Computed values

| compound | symmetry | system | functional | remark | result |
|---|---|---|---|---|---|
| wurtzite GaN | P63mc | Ru on Ga's site, charge +2, spin 1/2, about Cs symmetry, nucleus: N with 1 Ru at 1.93 Å and 3 Ga at 2.02 to 2.03 Å, 1.93 Å from the atom with the most spin | r2SCAN on HSE06 geometries | - | ¹⁴N NQCC 1.55 MHz; spin density integrated over the atom's Voronoi cell 0.062 electrons |
| atomic B on the TiN(100) surface | - | 1.4 B atoms/nm², most stable site | RPBE on rescaled rev-vdW-DF2 geometries | the same calculation in rev-vdW-DF2 missed its lab check on pure metals | E_ads(B) vs. BH3(g) − 3/2 H2(g) (exothermic if < 0) 0.94 eV |
| a-In–Ga–Zn–O with cation ratio In:Ga:Zn = 1:4:1 | - | O atom (bonded to 1 In and 2 Ga; 3.66 Å from the defect) at interstitial H (charge -1; as H on metal; nearest metals Ga at 1.6 Å, Ga at 1.8 Å, Zn at 2.8 Å, Ga at 3.1 Å and In at 3.2 Å) | HSE06 on r2SCAN geometries | such values missed their lab check; a learned potential made the glass; usually not the lowest form at this charge | C_Q (e²qQ/h) of ¹⁷O 5.68 MHz |
| reaction Ti(N(CH3)2)3(Cp)* → Ti(CH3NCH2)(N(CH3)2)2(Cp)* + H* on Si-terminated C54-TiSi2(111) precovered with 4.4 I per nm² | - | 1.82 nm² cell | r2SCAN+rVV10//rev-vdW-DF2 | the same calculation in rev-vdW-DF2 missed its lab check on clean surfaces' barriers | forward barrier Ea,fwd, referenced to the adsorbed reactant 0.74 eV; apparent activation energy relative to the gas-phase reactant 0.14 eV |
| MoI4(ads) on Zn-precovered Mo(110) with an Zn areal density of 14.3 × 10^14 cm⁻² | - | 1.12 nm² cell | optB88-vdW//rev-vdW-DF2 | the same calculation in rev-vdW-DF2 missed its lab check on clean surfaces | adsorption energy E_ads (negative = bound) -2.94 eV |
| zincblende CdTe | F-43m | Al_{Cd} center, with the pure elements as reservoirs | rev-vdW-DF2 with HSE06 band edges | not checked against measurements | midgap formation energy -0.20 eV; energetically most favorable charge state, Fermi level halfway between VBM and CBM 1 e |
| V_C near the interface of Al2O3 on the 4H polytype of SiC, (0001) face | - | 1.4 Å into the 4H-SiC from interface 1, the Si face, (0001), of 4H-SiC against Al2O3, at a site bonded to 4 Si | HSE | one site in one model; this method missed its lab check | 29Si isotropic hyperfine interaction at the main spin-bearing atom, charge state -1 -381.8 MHz |
| wurtzite BeO | - | Sc_{Be} center | HSE | less sure for a partly filled d or f shell; the host's gap may be too narrow; this method missed its lab check | (+1/0) defect level above the top of the valence band 6.80 eV; (+1/0) defect level below the bottom of the conduction band 2.77 eV |
| CH3CCH adsorbed on Al-terminated NiAl(100) | - | - | rev-vdW-DF2 | - | ΔZPVE on adsorption 0.03 eV; adsorbate net charge from Bader charge analysis -2.32 e; ΔΦ upon adsorption (1 adsorbate per 1.0 nm²) -0.03 eV; highest harmonic vibrational frequency of the adsorbate 2967 cm^-1 |
| a-In–Ga–Zn–O with cation ratio In:Ga:Zn = 1:3:2 | - | Ga atom (neighbours O at 1.82, 1.83, 1.85 and 1.89 Å; nearest metal In at 3.01 Å; 4.78 Å from the defect) at an O vacancy holding one H (charge 0; as H on metal; the missing O was bonded to 1 In and 2 Ga; nearest metals Ga at 1.8 Å, Ga at 2.0 Å, In at 2.4 Å, Zn at 3.3 Å and In at 3.6 Å) | LAK on r2SCAN geometries | a learned potential made the glass; this form is never the stable one in HSE06 | s-projected atomic spin population (PAW sphere) 0.002 electrons; p spin population ρp inside the atom's PAW sphere 0.000 electrons; d spin density integrated over the atom's PAW sphere 0.002 electrons |
| zinc-blende ZnS | F-43m | interstitial Al, in the growth that favours it most, with chemical potentials relative to the elements of -0.28 eV for Al | r2SCAN with HSE06 band edges | a lower state may be missing; the guest may have taken a host atom's site; not checked against measurements | E_form at the VBM (q = +1) 1.49 eV |
| the third transition state in the aqueous cleavage of the Si-Si bond of SiH2(NH2)-SiH3 (a cluster model of silicon-rich nitride) by HF2⁻ | - | 3 further explicit waters, etchant at 1 mol/L, associative path; at this point: Si-Si breaks | ωB97M-V/SMD//B3LYP-D4 | - | Wiberg bond index (WBI) for the Si-Si bond to the departing group 0.31; IAO charge on the central Si atom 1.32 e; intrinsic atomic orbital (IAO) charge of the departing silicon -0.20 e |
| cleavage of CH3NH2* into CH3NH* and H* on Al/Cu-terminated η2-CuAl(001) (setting with b shortest and a longest) | - | - | rev-vdW-DF2 | - | length of the breaking N-H bond in the transition state 1.57 Å; TS imaginary mode frequency with a frozen slab (absolute value) 1075 cm^-1; q_Bader(ads) at the TS -0.94 e; ZPE correction to the forward barrier -0.24 eV |
| Si2CN4 | Aea2 | Cr_{C} center, with chemical potentials relative to the elements of -1.75 eV for Cr and 0 eV for C | r2SCAN with HSE06 band edges | the host itself is unstable; the chemical potentials are unsure; not converged with the cell's size; not checked against measurements | E_form at the VBM (q = +2) 1.50 eV; E_form at the VBM (q = +1) 2.08 eV; E_form at the VBM (q = 0) 4.09 eV; E_form at the VBM (q = -1) 7.76 eV; E_form at the VBM (q = -2) 11.96 eV; midgap formation energy 4.09 eV |
| ZrF4 (β polymorph), (100) surface | - | ligand transfer F* + CH3COOH → CH3COO* + HF, which hands CH3COO to a top Zr atom (originally bonded to 6 F), 1.54 nm² cell | transition-state theory on RPBE//r2SCAN+rVV10 | r2SCAN+rVV10 missed its lab check on barriers; a lower path may exist; the products lie above the transition state | log10 of the gas-surface reaction rate per open site in s⁻¹ at 1 Torr and 350 °C, gas phase as the initial state -9.5; log10 of the rate constant (s⁻¹) from the adsorbed state at 150 °C -6.4; log10 of the rate constant (s⁻¹) from the adsorbed state at 250 °C -2.7; log10 of the rate constant (s⁻¹) from the adsorbed state at 350 °C -0.3 |
| wurtzite CdSe | P6_3mc | Be_{Cd} center | r2SCAN+rVV10 with HSE06 band edges | - | only stable charge state 0.00 e |
| cubic Y2O3 | Ia-3 | N_{O}-Ge_{Y} associate, in its lowest form at each charge | DD-r2SCAN | not checked against measurements | (+1/0) defect level above the top of the valence band 2.92 eV; pressure dependence of the (+1/0) level above EV, d(ET − EV)/dP -7 meV/GPa; ∂(E_CBM − ε(+1/0))/∂P 36 meV/GPa |
| a-In–Ga–Zn–O with cation ratio In:Ga:Zn = 1:3:6 | - | Ga atom (bonded to 5 O; 3.61 Å from the defect) at an O vacancy holding two H (charge 0; as two H on metals; the missing O was bonded to 2 Ga and 1 Zn; nearest metals Ga at 1.8 Å, Ga at 1.9 Å, Zn at 2.5 Å, Ga at 2.6 Å and Zn at 3.2 Å) | LAK on r2SCAN geometries | such values missed their lab check; a learned potential made the glass | ⁷¹Ga quadrupole coupling C_Q (eQV_zz/h) -16.0 MHz |
| β-Si3N4(0001) with 6.0 NH2/nm² and 6.0 NH/nm² | - | band of the rock of NH2 bonded to two Si (one mode per cell) at the reacting site after the step N-H* + MoF6 → N-MoF5* + HF, 1.5 nm² cell | GGA-PBEsol | not checked against measurements; other bonds also changed, which the equation doesn't show; the product may have lower forms; rough, from few k-points | IIR per cell (in-plane, x + y) 26 km/mol |
| HfSiO4 | I41/amd | Si on Hf's site next to a vacancy of Hf, charge 0, spin 1, about C1 symmetry, nucleus: Si with 4 O at 1.59 to 1.67 Å, part of the defect, 3.97 Å from the atom with the most spin | PBEsol on HSE06 geometries | - | spin density integrated over the atom's Voronoi cell 0.000 electrons |
| surface formed by adsorbing HCl on bare rutile GeO2(110) at an areal density of 0.9 nm⁻² | - | 1.07 nm² cell | r2SCAN+rVV10 | sensitive to the slab's thickness | ΔV_vac relative to the unmodified surface, referenced to the bulk-like potential in the slab interior -0.12 eV |
| bare Pd(111) | - | intact adsorbed aniline, coverage 0.95 per nm² | r2SCAN on r2SCAN+rVV10 geometries | - | work function of the adsorbate-covered surface 4.15 eV |
| Ga-Zn-O in the amorphous phase (Ga:Zn at. ratio 2:1) | - | Zn atom (with a share of the trapped electrons; neighbours O at 1.98, 2.04 and 2.09 Å; nearest metal Ga at 2.35 Å; 1.25 Å from the defect) at an O vacancy with one H 4.1 Å away (charge -1; as H on metal; the missing O was bonded to 2 Ga and 1 Zn; the metals nearest to the vacant site are Zn at 1.3 Å, Ga at 1.4 Å, Ga at 2.5 Å, Ga at 3.3 Å and Ga at 3.7 Å) | HSE06 on r2SCAN geometries | such values missed their lab check; a learned potential made the glass; metals trap two of the electrons; includes a lasting rearrangement of the glass | ⁶⁷Zn C_Q -27.5 MHz; electric field gradient asymmetry parameter 0.33 |
| scission of surface-bound CH3OH into surface-bound CH3 and OH on the Si/Ti termination of Ti5Si3(0001) | - | - | optB88-vdW//rev-vdW-DF2 | the same calculation in rev-vdW-DF2 missed its lab check; the program warned about an electronic state | forward barrier Ea,fwd, referenced to the adsorbed reactant 0.69 eV; apparent activation energy relative to the gas-phase reactant -0.41 eV |